When the reaction Mo(NMe2)3* + H2 → MoH(NMe2)2* + HNMe2 on amorphous SiO2 with 4.1 OH per nm², carrying the product of O-H* + Mo(NMe2)4 → O-Mo(NMe2)3* + HNMe2 (1.45 nm² cell, gas at 10 Pa) is calculated with transition-state theory on ωB97M-V//r2SCAN+rVV10 (remark: not checked against measurements; a structure isn't fully relaxed; one patch of a glass that a learned potential made; the adsorbed molecule has a nearly broken bond; the slab has a lower form), the log10 of the site-normalized net reaction rate in s⁻¹ at 150 °C, with competing channels neglected is -8.8, the log10 of the site-normalized net reaction rate in s⁻¹ at 250 °C, with competing channels neglected is -6.6, the log10 of the site-normalized net reaction rate in s⁻¹ at 350 °C, with competing channels neglected is -5.1 and the log10 of the site-normalized net reaction rate in s⁻¹ at 450 °C, with competing channels neglected is -4.0.

We ran transition-state theory on optB88-vdW//r2SCAN+rVV10 on the reaction O-H* + Mo(C6H6)2 → O-Mo(C6H6)(C6H6·H)* on β-Si3N4(0001) with 6.0 OH and 6.0 NH per nm² (1.50 nm² cell, gas at 10 Pa) (remark: r2SCAN+rVV10 missed its lab check on sticking probabilities; a lower path may exist; a structure isn't fully relaxed; the product can fall back, so it assumes a further step that takes 1 s; the slab has a lower form) and found that its log10 of the site-normalized net reaction rate in s⁻¹ at 150 °C, with competing channels neglected is -9.8, its log10 of the site-normalized net reaction rate in s⁻¹ at 250 °C, with competing channels neglected is -10.6, its log10 of the site-normalized net reaction rate in s⁻¹ at 350 °C, with competing channels neglected is -11.1 and its log10 of the site-normalized net reaction rate in s⁻¹ at 450 °C, with competing channels neglected is -11.4.

When the reaction [C2H3O2]* + Ru(tmm)(CO)3 → [C2H3O2]Ru(tmm)(CO)2* + CO (Ru(tmm)(CO)3 = tricarbonyl(trimethylenemethane)ruthenium) at a full inhibitor layer of acetic acid (bound by AcOH + OH* → C2H3O2* + H2O; 5.4 per nm²), less one molecule per cell, on amorphous Al2O3 surface with an OH density of 7.2 nm⁻² (in-plane cell area 1.11 nm², pressure of the gas 10 Pa) is calculated with transition-state theory on r2SCAN+rVV10 (remark: not checked against measurements; an unconfirmed saddle; one patch of a glass that a learned potential made; the reference layer relaxed to a lower form; the slab has a lower form; with estimated vibrations), the log10 of the site-normalized net reaction rate in s⁻¹ at 150 °C, with competing channels neglected is -17.9, the log10 of the site-normalized net reaction rate in s⁻¹ at 250 °C, with competing channels neglected is -14.8 and the log10 of the site-normalized net reaction rate in s⁻¹ at 350 °C, with competing channels neglected is -12.7.

We ran transition-state theory on optB88-vdW//r2SCAN+rVV10 on the reaction HfCp(NMe2)3 → C11H22HfN3* + H* (by C-H scission; HfCp(NMe2)3 = (cyclopentadienyl)tris(dimethylamido)hafnium) at a full inhibitor layer of (dimethylamino)trimethylsilane (bound by SiMe3(NMe2) → SiC5H14N* + ½ H2; 1.9 per nm²), less one molecule per cell, on clean Ru(0001) (in-plane cell area 1.57 nm², pressure of the gas 10 Pa) (remark: not checked against measurements; assumes that the H is carried off; with estimated vibrations) and found that its log10 of the site-normalized net reaction rate in s⁻¹ at 150 °C, with competing channels neglected is 4.1, its log10 of the site-normalized net reaction rate in s⁻¹ at 250 °C, with competing channels neglected is 4.1 and its log10 of the site-normalized net reaction rate in s⁻¹ at 350 °C, with competing channels neglected is 4.0.